DFT results

Within ωB97M-V/SMD//B3LYP-D4 with 12 explicit outer waters, aqueous-phase [Ga(C7H4O3)(H2O)4]+ (octahedral, singlet, ligand bound by 1 carboxyl O and 1 phenolic O; ligand, in any protonation state: salicylate) is found to have a total IAO charge on the outer water molecules of 0.46 e.
the water-solvated [Pb(H2PO4)2(H2O)3] complex (roughly square pyramidal, singlet, ligand bound by 2 phosphoryl O, protonated at phosphoryl O ×4; ligand, in any protonation state: phosphate) was studied in ωB97M-V/SMD//B3LYP-D4 with 12 explicit outer waters, where its total IAO charge on the outer water molecules equals 0.12 e.
Within ωB97M-V/SMD//B3LYP-D4 with 12 explicit outer waters, the water-solvated [MoO(NH2OH)(OH)3(H2O)] complex (octahedral, doublet, ligand bound by 1 O on N, protonated at amine N; ligand, in any protonation state: hydroxylamine) is found to have a total IAO charge on the outer water molecules of -0.09 e.
[Ce(NCS)(H2O)7]2+ in water (dodecahedral, doublet, ligand bound by 1 N; ligand, in any protonation state: thiocyanate) was studied in ωB97M-V/SMD//B3LYP-D4 with 12 explicit outer waters, where its total IAO charge on the outer water molecules equals 0.49 e.
[Zr(C5H7O2)2(H2O)4]2+ in water (square antiprismatic, singlet, ligand bound by 4 carbonyl O; ligand, in any protonation state: acetylacetonate) was studied in ωB97M-V/SMD//B3LYP-D4 with 12 explicit outer waters, where its total IAO charge on the outer water molecules equals 0.58 e.
Within ωB97M-V/SMD//B3LYP-D4 with 12 explicit outer waters, the water-solvated [Ce(C6H5O7)(H2O)6] complex (capped square antiprismatic, doublet, ligand bound by 1 alcohol OH and 2 carboxyl O, protonated at coordinated alcohol O; ligand, in any protonation state: citrate) is found to have a total IAO charge on the outer water molecules of 0.02 e.
Within ωB97M-V/SMD//B3LYP-D4 with 12 explicit outer waters, aqueous [WO3(C3H4O3)]²⁻ (trigonal bipyramidal, singlet, ligand bound by 1 alcohol O and 1 carboxyl O; ligand, in any protonation state: L-lactate) is found to have a total IAO charge on the outer water molecules of -0.58 e.
Within ωB97M-V/SMD//B3LYP-D4 with 12 explicit outer waters, aqueous [Co(C2H3N3)2(H2O)4]³⁺ (octahedral, singlet, ligand bound by 2 ring N, protonated at ring N ×2; ligand, in any protonation state: 1,2,4-triazole) is found to have a total IAO charge on the outer water molecules of 0.76 e.
aqueous [Pb(C6H5O2)(H2O)2]⁺ (seesaw, singlet, ligand bound by 1 phenolic O and 1 phenolic OH, protonated at coordinated phenolic O; ligand, in any protonation state: catecholate) was studied in ωB97M-V/SMD//B3LYP-D4 with 12 explicit outer waters, where its total IAO charge on the outer water molecules equals 0.15 e.